Computed values

Q: What does DFT (PBEsol) give for a sheet of Sc4Sb4Se8Te3S (remark: doubtful: the cell and its end members may not have kept one structure)?
A: The mixing energy relative to isostructural ScSbSe₂Te and ScSbSe₂S sheets is -1.301 meV per atom.

Q: What does DFT (PBEsol) give for a 2D sheet of Sc₄Sb₄Se₈TeS₃ (remark: doubtful: the cell and its end members may not have kept one structure)?
A: The mixing energy relative to isostructural ScSbSe₂Te and ScSbSe₂S sheets is -1.296 meV per atom.